[DD-PBE0 on HSE06 geometries] wurtzite AlN (space group P63mc), Hf on Al's site next to Hf on Al's site, charge -1, spin 1/2, about Cs symmetry, nucleus: Al with 4 N at 1.80 to 1.90 Å, 3.2 Å from the atom with the most spin, mean of 2 alike (remark: the isotropic part lacks core polarization): isotropic component of the aluminum-27 hyperfine interaction = 15.8 MHz, axial part b of the aluminum-27 hyperfine interaction (A∥ = A_iso + 2b) = 1.17 MHz
[DFT-HSE06] corundum (Al2O3), palladium replacing aluminum (PdAl), charge 0, spin 1/2, about C1 symmetry, nucleus: Al with 6 O at 1.85 to 1.98 Å, 2.81 Å from the atom with the most spin (remark: the isotropic part lacks core polarization): isotropic component of the aluminum-27 hyperfine interaction = -5.03 MHz, axial part b of the aluminum-27 hyperfine interaction (A∥ = A_iso + 2b) = 0.62 MHz